Computed values

amorphous In-Ga-Zn oxide (In:Ga:Zn = 1:2:1), O atom (neighbours Ga at 1.89 Å (which has 4 O), In at 2.23 Å (4 O), In at 2.26 Å (5 O), In at 2.46 Å (5 O); 3.45 Å from the defect) at an O vacancy holding one H (charge 0; as H on metal; the missing O was bonded to 2 In and 1 Ga; nearest metals Ga at 2.0 Å, In at 2.1 Å, In at 2.2 Å, In at 3.2 Å and Zn at 3.3 Å)
functional: r²SCAN
remark: a learned potential made the glass; it may ionize in a larger cell; this form is never the stable one in HSE06
s-projected atomic spin population (PAW sphere): 0.019 electrons
p component of the local spin magnetization in the PAW sphere: 0.078 electrons

amorphous multicomponent oxide with In, Ga and Zn cations in a mole ratio of 1:3:6, O atom (neighbours Ga at 1.91 Å (which has 3 O), Zn at 1.93 Å (4 O), Zn at 2.00 Å (4 O), Zn at 2.00 Å (4 O); 3.81 Å from the defect) at an O vacancy holding one H (charge 0; as H on metal; the missing O was bonded to 1 In, 1 Ga and 1 Zn; nearest metals Ga at 2.1 Å, Zn at 2.2 Å, In at 2.2 Å, Zn at 3.3 Å and Zn at 3.5 Å)
functional: HSE06 on r2SCAN geometries
remark: a learned potential made the glass; it may ionize in a larger cell; this form is never the stable one in HSE06
s-projected atomic spin population (PAW sphere): 0.009 electrons
p component of the local spin magnetization in the PAW sphere: 0.045 electrons

InGaZnO4 quenched into the amorphous state at 270 K ps⁻¹, Zn atom (neighbours O at 1.80, 1.92 and 2.01 Å; nearest metal Ga at 3.08 Å; 2.19 Å from the defect) at an O vacancy with one H 3.7 Å away (charge 0; as H on metal; the missing O was bonded to 2 In and 1 Ga; the metals nearest to the vacant site are In at 2.0 Å, Zn at 2.2 Å, Zn at 2.6 Å, Zn at 2.7 Å and Ga at 2.9 Å)
functional: r²SCAN
remark: a learned potential made the glass; it may ionize in a larger cell
s-projected atomic spin population (PAW sphere): 0.000 electrons
p component of the local spin magnetization in the PAW sphere: 0.003 electrons
on-site d spin population (PAW sphere): 0.008 electrons

amorphous In-Ga-Zn oxide (In:Ga:Zn = 5:1:6), In atom (neighbours O at 2.01, 2.05, 2.25 and 2.54 Å; nearest metal In at 3.24 Å; 2.13 Å from the defect) with the most spin in its sphere at an O vacancy (charge +1; the missing O was bonded to 2 In and 2 Zn; nearest metals Zn at 2.1 Å, In at 2.1 Å, Zn at 2.2 Å, In at 2.3 Å and Ga at 3.7 Å)
functional: r²SCAN
remark: a learned potential made the glass; the structure isn't a minimum in HSE06; it may ionize in a larger cell; this form is never the stable one in HSE06
s-projected atomic spin population (PAW sphere): 0.077 electrons
p component of the local spin magnetization in the PAW sphere: 0.052 electrons
on-site d spin population (PAW sphere): 0.009 electrons

amorphous multicomponent oxide with In, Ga and Zn cations in a mole ratio of 2:1:1, O atom (neighbours Ga at 1.88 Å (which has 5 O), In at 2.14 Å (6 O), In at 2.33 Å (6 O), In at 2.44 Å (4 O); 3.51 Å from the defect) at an O vacancy with one H 2.4 Å away (charge 0; as H on metal; the missing O was bonded to 1 In and 2 Ga; the metals nearest to the vacant site are In at 1.8 Å, In at 2.4 Å, Ga at 2.6 Å, Zn at 3.0 Å and Ga at 3.5 Å)
functional: r²SCAN
remark: a learned potential made the glass; this form is never the stable one in HSE06
s-projected atomic spin population (PAW sphere): 0.004 electrons
p component of the local spin magnetization in the PAW sphere: 0.032 electrons

amorphous multicomponent oxide with In, Ga and Zn cations in a mole ratio of 1:4:1, Ga atom (neighbours O at 1.88, 1.90 and 1.90 Å; nearest metal Ga at 2.66 Å; 1.44 Å from the defect) at an O vacancy with one H 3.0 Å away (charge 0; as a hydroxyl; the missing O was bonded to 1 In and 2 Ga; the metals nearest to the vacant site are Ga at 1.4 Å, In at 1.7 Å, Ga at 1.7 Å, Ga at 3.3 Å and Ga at 3.4 Å)
functional: r²SCAN
remark: a learned potential made the glass; it may ionize in a larger cell
s-projected atomic spin population (PAW sphere): -0.009 electrons
p component of the local spin magnetization in the PAW sphere: 0.013 electrons
on-site d spin population (PAW sphere): 0.018 electrons

amorphous multicomponent oxide with In, Ga and Zn cations in a mole ratio of 2:3:1, Zn atom (neighbours O at 1.96, 1.99, 2.04 and 2.07 Å; nearest metal Ga at 2.62 Å; 3.15 Å from the defect) at an O vacancy holding one H (charge 0; as H on metal; the missing O was bonded to 3 In; nearest metals In at 2.0 Å, In at 2.1 Å, Ga at 2.4 Å, In at 2.6 Å and Ga at 3.1 Å)
functional: LAK on r2SCAN geometries
remark: a learned potential made the glass; it may ionize in a larger cell; this form is never the stable one in HSE06
s-projected atomic spin population (PAW sphere): 0.011 electrons
p component of the local spin magnetization in the PAW sphere: 0.022 electrons
on-site d spin population (PAW sphere): 0.029 electrons

amorphous indium-gallium oxide (1:2 In:Ga), Ga atom (neighbours O at 1.86, 1.88, 1.89 and 1.89 Å; H at 2.06 Å; nearest metal Ga at 3.13 Å; 2.06 Å from the defect) at an O vacancy with one H 3.7 Å away (charge 0; as H on metal; the missing O was bonded to 3 Ga; the metals nearest to the vacant site are Ga at 1.8 Å, Ga at 1.9 Å, In at 2.7 Å, Ga at 2.9 Å and Ga at 3.8 Å)
functional: HSE06 on r2SCAN geometries
remark: a learned potential made the glass; this form is never the stable one in HSE06
s-projected atomic spin population (PAW sphere): 0.008 electrons
p component of the local spin magnetization in the PAW sphere: 0.008 electrons
on-site d spin population (PAW sphere): 0.001 electrons